[HSE06 ΔSCF on r²SCAN geometries] InGaZnO4 in a low-density amorphous state at 5.24 g/cm³, In atom (with a share of the trapped electrons; neighbours O at 2.12, 2.27 and 2.35 Å; nearest metal Zn at 3.06 Å; 4.08 Å from the defect) at interstitial H (charge -1; as a hydroxyl; nearest metals Ga at 2.4 Å, Zn at 2.8 Å, In at 2.9 Å, Ga at 3.0 Å and Ga at 3.2 Å) (remark: not checked against measurements; a learned potential made the glass; it may ionize in a larger cell; metals trap two of the electrons, and in HSE06 such forms are almost never as stable as charge +1; includes a lasting rearrangement of the glass; without the cell's charged background, about 0.2 eV higher per unit of positive charge): core-level In 3d binding-energy shift (relative to its element's mean in the defect-free film) = -1.03 eV